formula; space group; case; method; remark; ionization energy [eV]; lab value
Ag2SiTe3(001) surface; P21/c; Ag termination above Te, from the bulk band edges; r2SCAN+rVV10; -; 4.9; -
IrY6I10(011) surface; P-1; I termination above I (out of YI), I, Y (out of YI), Y and Y, from the bulk band edges; r2SCAN+rVV10; -; 4.1; -
Zn2P2Se6; R-3; (10-11) surface, ending in Se over Zn, from the bulk band edges; r2SCAN+rVV10; -; 5.7; -
orthorhombic Ba2SiO4; Pnma; (101) surface, ending in 2 O over Ba, from the bulk band edges; r2SCAN; -; 5.1; -
AlGaO3(10-11) surface; R32; O termination above Ga, O and Ga, from the bulk band edges; HSE06; -; 9.2; -
Ca2MnAl2Si3O12(OH); P21/m; (100) surface, ending in Ca over O, O and O, from the bulk band edges; r2SCAN+U; -; 5.4; -
PrPS4(101) surface; I41/acd; 3 S termination above 2 S, from the bulk band edges; r2SCAN; 4f levels left out; 6.2; -
SrCaSn2O6; Pmn21; (010) surface, ending in 2 O over SrO, from the bulk band edges; r2SCAN; -; 6.7; -
NiSi64; P-43m; (111) surface, ending in 16 Si over 16 Si, 16 Si, 16 Si and Ni, from the bulk band edges; HSE06; -; 5.5; -
alpha-PbO2-type SnO2; Pbcn; (023) surface, ending in Sn0.25O0.5 (out of SnO2) over Sn0.75O1.5 (out of SnO2) and SnO2, from the bulk band edges; HSE06; -; 8.4; SnO2 (P42/mnm): ionisation energy = 8.6 eV
IrK2F6(0001) surface; P-3m1; K termination above 3 F, from the bulk band edges; r2SCAN; -; 5.5; -
cubic SnBaO3(100) surface; Pm-3m; SnO2 termination above BaO, from the bulk band edges; HSE06; -; 6.6; SnBaO3 (Pm-3m): ionisation energy = 7.01 eV